| crystal | symmetry | system | theory | remark | result |
|---|---|---|---|---|---|
| alpha-quartz SiO2 | P3221 | C on O's site next to interstitial H, charge +1 | r2SCAN | - | Bader charge on a single Si atom at 3.1 Å from the defect centre 3.23 e; Bader charge on a single O atom at 3.2 Å from the defect centre -1.59 e; Bader charge on a single O atom at 3.3 Å from the defect centre -1.61 e; Bader charge on a single Si atom at 3.4 Å from the defect centre 3.23 e |
| amorphous In-Ga-Zn oxide (In:Ga:Zn = 4:2:3) | - | In atom (neighbours O at 2.15, 2.15, 2.19, 2.23, 2.25 and 2.27 Å; nearest metal Zn at 3.03 Å; 4.32 Å from the defect) at an O vacancy (charge +1; the missing O was bonded to 1 In, 1 Ga and 1 Zn; nearest metals In at 1.5 Å, Zn at 2.1 Å, Zn at 2.8 Å, Ga at 3.2 Å and Ga at 3.4 Å) | r2SCAN | a learned potential made the glass; this form is never the stable one in HSE06 | Ns↑ − Ns↓ in the atom's PAW sphere 0.002 electrons; α minus β p-electron population in the atom's PAW sphere 0.000 electrons; spin-up minus spin-down d occupation in the atom's PAW sphere 0.001 electrons |
| AlSb | F-43m | Ge on Al's site, charge +1, no free-carrier scattering, 1e20 defects/cm³ | r2SCAN + T-matrix and Boltzmann transport | this method missed its lab check on dopants that give free carriers; the defect's scattering is probably a little low | lattice thermal conductivity κL at 300 K for a boundary mean free path of 20 nm 5.45 W/(m·K); lattice thermal conductivity κL at 300 K for a boundary mean free path of 100 nm 13.8 W/(m·K); lattice thermal conductivity κL at 300 K for a boundary mean free path of 1000 nm 28.4 W/(m·K) |
| bare Mo(110) versus 4H-SiC(0001), with one H on each top Si atom | - | initial uptake of MoOCl4 with no inhibitor, p_precursor = 10 Pa | transition-state theory on r2SCAN+rVV10 (no better than guessing on published processes) | this method missed its lab check on sticking probabilities; first steps on ideal surfaces, not a film's selectivity; this approach missed its lab check on selectivity; uptake on Mo(110) may be too high | log10 of the uptake rate on Mo(110) over that on H-terminated SiC (250 °C) 17.2; log10 of the uptake rate on Mo(110) over that on H-terminated SiC (400 °C) 15.3 |